DFT results

Zr4AlN2 (Cmcm), neutral O interstitial defect, 28-atom cell, chemical potentials of the pure elements | MACE-MPA-0 (machine-learned potential) | formation energy: -3.59 eV
Hf6CuGa2 (P-62m), neutral Ga-site vacancy, 27-atom cell, chemical potentials of the pure elements | MACE-MPA-0 (machine-learned potential) | formation energy: 2.78 eV
KBaCoH6 (F-43m), neutral H-site vacancy, 36-atom cell, chemical potentials of the pure elements | PBEsol | formation energy: 1.37 eV
Ru2Co2PtAl5 (P4mm), neutral Al-site vacancy (site 2 of 5), 40-atom cell, chemical potentials of the pure elements | BEEF-vdW (remark: doubtful: it includes the strain energy of another functional's geometry) | formation energy: 3.65 eV
Sc3AsS2 (Immm), neutral As interstitial, 30-atom cell, from the pure elements | PBEsol | formation energy: 3.93 eV
ZrCo4Au (F-43m), neutral Co on the Au site, 24-atom cell, chemical potentials of the pure elements | r2SCAN+rVV10 | formation energy: 0.56 eV
Ga7AlSe6S2 (P3m1), neutral Ga vacancy (site 4 of 7), 48-atom cell, from the pure elements | r2SCAN+D3(BJ) | formation energy: 3.06 eV
Rb3PtO4 (I4/mmm), neutral O-site vacancy, 32-atom cell, chemical potentials of the pure elements | HSE06 (remark: doubtful: it includes the strain energy of another functional's geometry) | formation energy: -1.34 eV
Ca5Y3S8 (R-3m), neutral Ca-site vacancy (site 2 of 3), 32-atom cell, chemical potentials of the pure elements | MACE-MPA-0 (machine-learned potential) | formation energy: 1.70 eV
HfPt2Si2 (I4/mmm), neutral Si-site vacancy, 25-atom cell, chemical potentials of the pure elements | PBEsol | formation energy: 0.95 eV
Cd4Zn2S5Se (P3m1), neutral Cd vacancy (site 2 of 4), 36-atom cell, from the pure elements | LDA (remark: doubtful: it includes the strain energy of another functional's geometry) | formation energy: 4.05 eV
K2TaNbO6 (Cm), neutral K-site vacancy (site 1 of 2), 30-atom cell, chemical potentials of the pure elements | HSE06 (remark: doubtful: it includes the strain energy of another functional's geometry) | formation energy: 5.29 eV
YPd9In2 (P4/mmm), neutral In-site vacancy, 24-atom cell, chemical potentials of the pure elements | HSE06 (remark: doubtful: it includes the strain energy of another functional's geometry) | formation energy: 3.97 eV
La8Sn5Te (I-4), neutral Sn on the La site (site 1 of 2), 28-atom cell, chemical potentials of the pure elements | r2SCAN+SOC (remark: doubtful: it includes the strain energy of another functional's geometry) | formation energy: 1.32 eV
MgCd4Se2Te3 (Cm), neutral Se on the Te site (next to 3 Cd and 1 Mg), 30-atom cell, chemical potentials of the pure elements | PBEsol | formation energy: -0.43 eV
Zn4SnGeO8 (C2/m), neutral Sn on the Zn site (6-fold site), 28-atom cell, chemical potentials of the pure elements | PBEsol | formation energy: 2.50 eV